First-principles data

1. Ga₂TeS₄ in I4/m: r2SCAN+rVV10 and r2SCAN strongest IR peak position 176 cm-1, IR intensity of the most intense mode 1179 km/mol, total IR intensity 3215 km/mol, maximum polar LO phonon wavenumber 368 cm-1
2. Zn₂SiSe₄ in I-42m: r²SCAN strongest IR peak position 422 cm-1, IR intensity of the most intense mode 587 km/mol, total IR intensity 1652 km/mol, maximum polar LO phonon wavenumber 440 cm-1
3. LaRhB₂O₆ in R-3: r²SCAN strongest IR peak position 1209 cm-1, IR intensity of the most intense mode 6625 km/mol, total IR intensity 9425 km/mol, maximum polar LO phonon wavenumber 1341 cm-1
4. Na₂KBO₃ in Pmmn: r²SCAN strongest IR peak position 1162 cm-1, IR intensity of the most intense mode 1035 km/mol, total IR intensity 2982 km/mol, maximum polar LO phonon wavenumber 1340 cm-1
5. chromium(III) tetraphosphate in P2₁/c: r2SCAN+U and HSE06 strongest IR peak position 935 cm-1, IR intensity of the most intense mode 1647 km/mol, total IR intensity 18261 km/mol, maximum polar LO phonon wavenumber 1350 cm-1
6. thortveitite-type indium disilicate: r²SCAN strongest IR peak position 911 cm-1, IR intensity of the most intense mode 2039 km/mol, total IR intensity 8504 km/mol, maximum polar LO phonon wavenumber 1214 cm-1
7. CrOF in Cmcm: r2SCAN+U+rVV10 and HSE06 strongest IR peak position 526 cm-1, IR intensity of the most intense mode 823 km/mol, total IR intensity 1640 km/mol, maximum polar LO phonon wavenumber 753 cm-1
8. NaCa2IO6 in P21/c: r²SCAN strongest IR peak position 443 cm-1, IR intensity of the most intense mode 715 km/mol, total IR intensity 5305 km/mol, maximum polar LO phonon wavenumber 756 cm-1
9. SnGeVO₆ in P4₂nm: r2SCAN+U and HSE06 strongest IR peak position 417 cm-1, IR intensity of the most intense mode 3580 km/mol, total IR intensity 11295 km/mol, maximum polar LO phonon wavenumber 811 cm-1
10. CuSmCaO₃Cl in P4/nmm: r2SCAN and HSE06 strongest IR peak position 315 cm-1, IR intensity of the most intense mode 1282 km/mol, total IR intensity 4230 km/mol, maximum polar LO phonon wavenumber 654 cm-1
11. zinc-blende indium phosphide: r2SCAN+rVV10 and r2SCAN strongest IR peak position 300 cm-1, IR intensity of the most intense mode 788 km/mol, total IR intensity 788 km/mol, maximum polar LO phonon wavenumber 342 cm-1 [experiment: zone-centre LO phonon 345 cm⁻¹ (zincblende)]
12. Sm₃Sb₅O₁₂ in I-43m: r²SCAN strongest IR peak position 435 cm-1, IR intensity of the most intense mode 6464 km/mol, total IR intensity 18056 km/mol, maximum polar LO phonon wavenumber 696 cm-1
13. zirconium trisulfide in Cmcm: r2SCAN+rVV10 and r2SCAN strongest IR peak position 242 cm-1, IR intensity of the most intense mode 682 km/mol, total IR intensity 1030 km/mol, maximum polar LO phonon wavenumber 533 cm-1
14. iron antimonate in Cmmm: r2SCAN+U and HSE06 strongest IR peak position 410 cm-1, IR intensity of the most intense mode 1937 km/mol, total IR intensity 5612 km/mol, maximum polar LO phonon wavenumber 794 cm-1
15. Ag2SnF7 in C2/c: r2SCAN and HSE06 strongest IR peak position 361 cm-1, IR intensity of the most intense mode 573 km/mol, total IR intensity 3083 km/mol, maximum polar LO phonon wavenumber 582 cm-1
16. FeMnLiF₆ in P321: r2SCAN+U and HSE06 strongest IR peak position 468 cm-1, IR intensity of the most intense mode 597 km/mol, total IR intensity 2845 km/mol, maximum polar LO phonon wavenumber 592 cm-1